Q: What does HSE06 give for WPt6Ga in P4/mmm, #123?
A: The volume is 15.1 Å³ per atom.

Task: estimate the r2SCAN+D3(BJ) result for C2H8Cl2N4Te2Zn in P-1, #2 (remark: doubtful).
Answer: mean electron effective mass 2.40 electron masses

Q: What does HSE06 give for BaZn2Bi2 in I4/mmm, #139 (remark: doubtful: it includes the strain energy of another functional's geometry)?
A: The formation energy is -0.46 eV per atom.

Q: What does TM give for CaZr2Mo in P4/mmm, #123?
A: The formation energy is 0.16 eV per atom.